When AgZn2GaSe4 (I-42m, tetragonal) (uniaxial [110] strain of -2.4%) is calculated with PET-OMat-S+D3(BJ) (machine-learned potential) (remark: without LO-TO splitting), the highest Γ-point phonon frequency is 252 1/cm. We ran GGA-PBEsol on ordered Hg0.4Cd0.6S0.2Se0.8 (Imm2, orthorhombic) (remark: without LO-TO splitting) and found that its highest Γ-point phonon frequency is 264 1/cm.